Computed values

Task: estimate the PBE+U result for Gd4Ir6RhGe6 [Im-3m].
Answer: E_form -0.81 eV/atom

Q: What does rSCAN give for SnTi2Sr2BaO9 [P3m1] (biaxial ε∥ = +2%, (11-20) plane)?
A: The calculated direct gap Eg,dir is 2.939 eV.

Q: What does rSCAN give for ordered Hg0.5Zn0.5Te [R3m] (biaxial ε∥ = +1%, (0001) plane)?
A: The calculated direct gap Eg,dir is 0.418 eV.

Task: estimate the PBE result for ordered CdS0.5Se0.5 [Cm].
Answer: electron band mass 0.09 m0

Q: What does GW (G0W0@PBE) give for high quartz (silica)?
A: The calculated energy band gap is 8.71 eV.
As measured, SiO2 (phase not stated) has a band gap of 8.8 eV (approximate value).

Task: estimate the SevenNet-0 (machine-learned potential) result for ZrSiC2 [P63mc].
Answer: compression modulus 183 GPa

Task: estimate the r2SCAN result for hexagonal close-packed osmium (ε_[11-20] = +2%, uniaxial) (remark: without LO-TO splitting).
Answer: top zone-centre optical mode 220 1/cm

Q: What does LDA give for YNaAsBr [R3m] (biaxial ε∥ = -2%, (0001) plane)?
A: The perpendicular strain ε⊥ along the (0001) normal is 1.679 %.